DFT results

ordered Hg₀.₅Zn₀.₅Se₀.₅S₀.₅ (No. 160), (112̄0) surface plane
functional: r2SCAN+rVV10
ionisation energy: 5.9 eV

CdInPS (Pmn21), (010) surface
functional: DFT (r2SCAN)
ionisation energy: 5.5 eV

Al4SnSb2Te (I-42m), (102) surface
functional: r2SCAN+rVV10
ionisation energy: 5.0 eV

CsNaTe (No. 129), (001) surface plane
functional: r2SCAN+rVV10
ionisation energy: 3.0 eV

SrIr₂O₆ (No. 162), (101̄1) surface plane
functional: DFT (r2SCAN)
ionisation energy: 5.3 eV

NiGeF6 (R-3), (01-12) surface
functional: DFT (r2SCAN)
ionisation energy: 8.8 eV

CaHgO2 (R-3m), (01-12) surface
functional: r2SCAN+rVV10
ionisation energy: 5.4 eV

GaAsSe (No. 62), (001) surface plane
functional: r2SCAN+rVV10
ionisation energy: 5.5 eV

TlCl₂ (No. 88), (001) surface plane
functional: DFT (r2SCAN)
ionisation energy: 7.7 eV

olivine-type Mg₂SiSe₄, (100) surface plane
functional: DFT (r2SCAN)
ionisation energy: 6.3 eV

RbK₂TbV₂O₈ (No. 164), (0001) surface plane
functional: DFT (r2SCAN)
remark: 4f levels left out
ionisation energy: 6.2 eV

SrLa₂O₄ (No. 64), (100) surface plane
functional: DFT (r2SCAN)
ionisation energy: 4.9 eV

Ag₂GeTe₂S (No. 36), (100) surface plane
functional: r2SCAN+rVV10
ionisation energy: 5.2 eV

NaCrP₂S₆ (No. 14), (100) surface plane
functional: DFT (r2SCAN)
ionisation energy: 6.5 eV

Rh2UO6 (P42/mnm), (110) surface
functional: DFT (r2SCAN)
ionisation energy: 5.6 eV

YSbSe₃ (No. 11), (001) surface plane
functional: DFT (r2SCAN)
ionisation energy: 5.9 eV